We ran r²SCAN on TlAcO3 (Pnma, #62) and found that its volume is 15.9 Å³/atom.
We ran r²SCAN on Mn2OICl (I4mm, #107) and found that its density is 4.20 g/cm³, its energy above competing phases is 93 meV/atom and its cohesive energy is 3.77 eV/atom.
We ran GGA-PBE on Rb2Pt3Se4 (Fmmm, #69) and found that its net magnetic moment is 0.00 μB/atom.
When Ti6RhGa (Pm-3, #200) is calculated with GGA-PBE, the energy above competing phases is 35 meV/atom.
When Ni10Rh3H5 (C2/m) is calculated with r²SCAN, the net magnetic moment is 0.47 μB/atom.
When SBr2 (sulfur dibromide) (Aea2, #41) is calculated with r²SCAN+D4, the density is 3.24 g/cm³ and the energy above competing phases is 137 meV/atom.
When CaFeAs2 (P-1) is calculated with r²SCAN, the net magnetic moment is 0.00 μB/atom.
We ran r²SCAN on ZrIn (P4/mmm, #123) and found that its formation energy is -0.43 eV/atom.